First-principles data

lanthanum monogermanide (LaGe) (P6₃/mmc, hexagonal), started as wurtzite by PBEsol (remark: doubtful) => average band velocity magnitude at E_F 2.807 10⁵ m/s
CaIn₂Sb (P4/mmm, tetragonal), on the lattice of CaIn2Bi by LAK (remark: doubtful) => average band velocity magnitude at E_F 7.298 10⁵ m/s
Sr₂IrGe (R3m, rhombohedral) by TM (remark: doubtful) => average band velocity magnitude at E_F 3.165 10⁵ m/s
GaAlNSb (P3m1, trigonal) by r2SCAN (remark: doubtful) => average band velocity magnitude at E_F 8.834 10⁵ m/s
Heusler FeCo₂Ge, -1% biaxial strain in the (110) plane by PBEsol => average band velocity magnitude at E_F 2.157 10⁵ m/s, spin polarization around the Fermi energy -67.14 %, largest local magnetic moment (spin contribution) 2.778 Bohr magnetons, strain-induced change in total energy 2.908 meV/atom, mean biaxial stress (tension positive) -3.885 GPa
InGaAs2 (Pmm2) by r2SCAN (remark: doubtful) => average band velocity magnitude at E_F 10.70 10⁵ m/s
AgBi₂Sb (Pmmm, orthorhombic) by PBEsol (remark: doubtful) => average band velocity magnitude at E_F 7.897 10⁵ m/s
LiNbPt2 (P4/mmm) by PBEsol (remark: doubtful) => average band velocity magnitude at E_F 5.595 10⁵ m/s
LuPo (P63/mmc) by r²SCAN+rVV10 (remark: doubtful) => average band velocity magnitude at E_F 4.364 10⁵ m/s
lead sulfide (PbS) (Pm-3m, cubic), at 6 GPa by LDA => average band velocity magnitude at E_F 6.552 10⁵ m/s
In2AgSb (Amm2), on the lattice of In2AuSb by OFR2 => average band velocity magnitude at E_F 8.450 10⁵ m/s
tungsten dioxide (WO₂) (Fm-3m, cubic) by r²SCAN+rVV10 => average band velocity magnitude at E_F 1.997 10⁵ m/s
AlB2-type BaGa₂ (P6/mmm, hexagonal) by r²SCAN+SOC (remark: doubtful) => average band velocity magnitude at E_F 3.472 10⁵ m/s
HfV2In (P4/mmm), on the lattice of HfZr2In by r2SCAN (remark: doubtful) => average band velocity magnitude at E_F 2.316 10⁵ m/s
B11 TiAg (P4/nmm), +0.8% uniaxial strain along [110] by HSE06 (remark: doubtful) => average band velocity magnitude at E_F 5.419 10⁵ m/s
hcp tantalum by LDA (remark: doubtful) => average band velocity magnitude at E_F 4.881 10⁵ m/s
B2 MnPd (Pm-3m) by WC (remark: not the ground state; doubtful) => average band velocity magnitude at E_F 4.930 10⁵ m/s
NbZrN₂ (P-6m2, hexagonal), on the lattice of HfZrN2 by MS-PBEl (remark: doubtful) => average band velocity magnitude at E_F 4.105 10⁵ m/s
AuCu3-type YTl₃ by r²SCAN+rVV10 => average band velocity magnitude at E_F 7.510 10⁵ m/s
hcp Mn (P63/mmc), at 10 GPa, started as hcp by LDA (remark: doubtful) => average band velocity magnitude at E_F 3.210 10⁵ m/s
RbPrSe₂ (R-3m, rhombohedral), at 1 GPa by r2SCAN => average band velocity magnitude at E_F 0.604 10⁵ m/s, spin polarization around the Fermi energy 100 %, largest local magnetic moment (spin contribution) 1.878 Bohr magnetons
AuSnSb (F-43m, cubic) by OFR2 => average band velocity magnitude at E_F 6.629 10⁵ m/s
PdS (P63/mmc), +2% biaxial strain in the (0001) plane, other dimensions held by PBEsol (remark: doubtful) => average band velocity magnitude at E_F 3.594 10⁵ m/s
Hf₂InN (R-3m, rhombohedral), +1% uniaxial strain along [11-20] by WC (remark: doubtful) => average band velocity magnitude at E_F 4.433 10⁵ m/s